Calculated properties

We ran DD-r2SCAN + one-dimensional multiphonon theory with HSE06 coupling on technetium on the hafnium site in monoclinic hafnium oxide (spin magnetic moments of 3 and 2 μB in charge states 0 and -1, respectively) (remark: from an extrapolated curve; depends on where the coupling is taken; such values missed their lab check badly, and real capture can be far faster) and found that its electron-capture cross section of the 0 charge state at 300 K, direct multiphonon process is 3.9e-18 cm².